DFT results

Formula	Symmetry	System	Method	Remark	Result
gaseous GeH2F2	-	name: difluorogermane	binary-encounter-Bethe (BEB) theory on Hartree-Fock orbitals with an ωB97M-V threshold	not checked against measurements	total cross section for ionization by electron impact at 15 eV 0.173 Å²; total cross section for ionization by electron impact at 20 eV 0.902 Å²; total cross section for ionization by electron impact at 30 eV 2.65 Å²; total cross section for ionization by electron impact at 50 eV 4.37 Å²; total cross section for ionization by electron impact at 70 eV 5.00 Å²; total cross section for ionization by electron impact at 100 eV 5.19 Å²
the gas-phase dissociative ionization e⁻ + RhHCl2 → RhCl2⁺ + H + 2 e⁻	-	-	B2GP-PLYP-D3(BJ)//ωB97X-D3(BJ)	not checked against measurements; a ground state's spin is unsure	minimum energy thermochemically required for the reaction at 0 K 12.23 eV
Rh	Fm-3m, No. 225	under (001)[100] shear, all other stress components relaxed	DFT (r2SCAN)	-	energy increase ΔE relative to the unsheared crystal at 15.8% shear strain 162.2 meV atom⁻¹; energy increase ΔE relative to the unsheared crystal at 17.5% shear strain 185.9 meV atom⁻¹
substitutional Si on the Sn site in freestanding 1T-SnSe2 monolayer	-	-	rev-vdW-DF2	one charge is never the lowest in HSE06 (negative U); such values missed their lab check	E(1+/0) - E_VBM -0.38 eV; E_CBM - E(1+/0) 1.09 eV; (+1/0) transition level referenced to vacuum -6.55 eV
Al3Sc	Pm-3m	antisite disorder, long-range order parameter 0.49, where 1 is ordered and 0 random, atoms at rest, averaged over directions	LDA + Kubo-Greenwood on PBEsol geometries	not checked against measurements	residual (zero-temperature) resistivity 88.9 uOhm cm
SiH3OH(a) → SiH2OH(a) + H(a) on the Ru(10-11) facet	-	-	optB88-vdW//rev-vdW-DF2	the same calculation in rev-vdW-DF2 missed its lab check; it probably has a faster way to split; no saddle, as the path falls straight to the products; a reactant or product has no intact minimum; further bonds break past the saddle	maximum energy along the proposed reaction path, relative to the gas-phase reactant -2.50 eV
the reaction Ni(iPr-amd)2* → Ni(iPr-amd)* + iPr-amd* on Al/Ni-terminated NiAl(110) precovered with 0.6 iPr-amd per nm²	-	1.64 nm² cell, iPr-amd: N,N'-diisopropylacetamidinate	RPBE//rev-vdW-DF2	the barrier may be far too high, as the top wasn't joined to the reactant; no saddle, as the path falls straight to the products; the reactant is unbound in this method, so this means little	barrier along the proposed path, relative to the adsorbed reactant 2.32 eV
Al	Fm-3m, No. 225	O bound to a monovacancy	r2SCAN+rVV10 on rescaled r2SCAN geometries	not checked against measurements	log10 of the vacancy-to-host-atom ratio at which half of the oxygen is trapped at 100 °C -2.3; log10 of the vacancy-to-host-atom ratio at which half of the oxygen is trapped at 400 °C -1.6; log10 of the vacancy-to-host-atom ratio at which half of the oxygen is trapped at 800 °C -1.2
amorphous In-Ga-Zn oxide (In:Ga:Zn = 2:1:2)	-	O atom (of those within 4 Å) whose 1s level changes most at an O vacancy (charge +2)	HSE06 ΔSCF on r2SCAN geometries	not checked against measurements; a learned potential made the glass; some sites include a lasting rearrangement of the glass	1σ scatter in ΔEB(O 1s) over 16 sites 0.53 eV
amorphous Zr2Al2O7	-	reaction Al-O + NH3 → Al-NH2 + H-O of one molecule with one Al-O bond, at one 1.79 Å bond picked for a low product, with the attacked Al bonded to 4 O, and the leaving O to 2 Al and 1 Zr at angles of 112° and 135° to the bond	transition-state theory on r2SCAN+rVV10	not checked against measurements; a learned potential made the glass; other bonds change too; may be several orders of magnitude too high; the search is unsure in glasses with a metal; rough, as the saddle's unstable mode wasn't resolved; the attacked bond doesn't fully break; no tunnelling or back reaction	log₁₀ of the pseudo-first-order rate constant per bond in s⁻¹, in equilibrium with gas at 1 bar and 25 °C -28.8
Mo	Im-3m, No. 229	substrate-free layer, 1.78 nm thick, parallel to the (110) plane, slab of 8 atomic layers, ordered F adlayer (7.1 atoms/nm²) on the top surface, 300 K, transport along [1-1-1], projected onto atomic spheres	DFT (r2SCAN)	-	relative contribution of adsorbed fluorine to the ballistic conductance 0.6 %; fraction of the ballistic conductance carried by layer 1 from the top 14.4 %; fraction of the ballistic conductance carried by layer 2 from the top 9.6 %; fraction of the ballistic conductance carried by layer 3 from the top 10.6 %; fraction of the ballistic conductance carried by layer 4 from the top 10.7 %; fraction of the ballistic conductance carried by layer 5 from the top 11.3 %
CN* on Si/Ti-terminated Ti5Si3(0001)	-	lateral cell area: 1.44 nm²	optB88-vdW//rev-vdW-DF2	not checked against measurements; the surface itself rearranges; at best metastable in rev-vdW-DF2; its magnetic state may differ from rev-vdW-DF2's	coverage-dependent average formation energy per adsorbate, θ = 6.9 nm⁻², relative to CH4, NH3 and H2 in the gas phase 1.60 eV; coverage-dependent average formation energy per adsorbate, θ = 8.3 nm⁻², relative to CH4, NH3 and H2 in the gas phase 1.74 eV
TiN(111), with a full layer of F in the places of the next N	-	reaction F* + H2 → H* + HF, 0.93 nm² cell	r2SCAN+rVV10	not checked against measurements	net reaction energy with reactants and products at infinite separation 1.61 eV
unsupported 8-cation-layer ZrO2 (112) slab cleaved from the tetragonal P42/nmc phase	-	3.6 × 3.6 × 5.2 Å cell setting, -3% equibiaxial strain, adsorbate-free	r2SCAN+rVV10	not checked against measurements	bulk stress σxx at the same strain (x along the 4.93 Å in-plane cell edge, tension positive) -15.00 GPa; bulk stress σyy at the same strain (y in-plane and perpendicular to the 4.93 Å cell edge, tension positive) -5.70 GPa; bulk shear stress magnitude τ at the same strain (in-plane, along the 4.93 Å cell edge) 0.02 GPa
the gas-phase dissociative ionization e⁻ + GaBr3(CO) → GaBr2(CO)⁺ + Br + 2 e⁻	-	-	ωB97M-V//ωB97X-D3(BJ)	not checked against measurements	minimum energy thermochemically required for the reaction at 0 K 10.83 eV
gas-phase dissociative ionization e⁻ + SiCl(OMe) → Si(OMe)⁺ + Cl + 2 e⁻	-	-	ωB97M-V//ωB97X-D3(BJ)	not checked against measurements	minimum energy thermochemically required for the reaction at 0 K 10.78 eV